Nb4VN5 (space group I4/mmm) by PBEsol => density of states within about 0.2 eV of the Fermi level 0.547 states/eV per atom, spin polarisation near the Fermi level 17.98 %, largest spin moment on one atom 1.198 μB
VSnS4 (space group Cmmm), at 0.5 GPa by LDA => density of states within about 0.2 eV of the Fermi level 0.483 states/eV per atom, spin polarisation near the Fermi level 53.33 %, largest spin moment on one atom 0.872 μB
SbGa2BN4 (space group Cm), at 5 GPa by r2SCAN => density of states within about 0.2 eV of the Fermi level 0.078 states/eV per atom
Ti2CuAl (space group P4/mmm) by PW91 => density of states within about 0.2 eV of the Fermi level 1.143 states/eV per atom, mean Fermi velocity 3.015 10⁵ m/s
Os2MgZn4Ga (space group R-3m) by r2SCAN => density of states within about 0.2 eV of the Fermi level 0.379 states/eV per atom
AgV2Sb3 (space group P-4m2) by PBEsol => density of states within about 0.2 eV of the Fermi level 0.568 states/eV per atom, spin polarisation near the Fermi level -5.26 %, shear modulus (Hill average) 59.20 GPa, Young's modulus (Hill average) 150.5 GPa, elastic constant C11 170.9 GPa, elastic constant C12 100.8 GPa
Si5C4Ge (space group R3m) by PBE (remark: doubtful) => density of states within about 0.2 eV of the Fermi level 0.120 states/eV per atom
EuVO2S (space group P4/mmm) by PBEsol (remark: doubtful) => density of states within about 0.2 eV of the Fermi level 0.933 states/eV per atom, spin polarisation near the Fermi level 62.88 %
ordered HfSe0.5Te1.5 (space group P3m1) by LAK => density of states within about 0.2 eV of the Fermi level 0.144 states/eV per atom
Ti2TaPd3Ge3 (space group Amm2), +3% biaxial strain in the (100) plane by PBEsol => density of states within about 0.2 eV of the Fermi level 0.561 states/eV per atom
In (space group I4/mmm), +1.2% biaxial strain in the (001) plane by PBE+D3(BJ) => density of states within about 0.2 eV of the Fermi level 0.452 states/eV per atom, mean Fermi velocity 14.88 10⁵ m/s, mean in-plane stress, positive in tension 0.494 GPa
TiNbO4 (space group I-4m2), +1.6% biaxial strain in the (001) plane by r2SCAN => density of states within about 0.2 eV of the Fermi level 0.418 states/eV per atom, spin polarisation near the Fermi level 74.70 %, largest spin moment on one atom 0.447 μB
NaSb (space group P4/mmm) by PBE (remark: doubtful) => density of states within about 0.2 eV of the Fermi level 0.363 states/eV per atom
Li3Ga (space group Fm-3m) by LDA => density of states within about 0.2 eV of the Fermi level 0.376 states/eV per atom, mean Fermi velocity 8.324 10⁵ m/s, shear modulus (Hill average) 20.15 GPa, Young's modulus (Hill average) 49.95 GPa, elastic constant C11 42.83 GPa, elastic constant C12 26.45 GPa
TaNb2N3 (space group Cm), +3% biaxial strain in the (001) plane, other dimensions held by PBE (remark: doubtful) => density of states within about 0.2 eV of the Fermi level 0.076 states/eV per atom
TaNbCN (space group R3m) by revTPSS => density of states within about 0.2 eV of the Fermi level 0.291 states/eV per atom, mean Fermi velocity 7.872 10⁵ m/s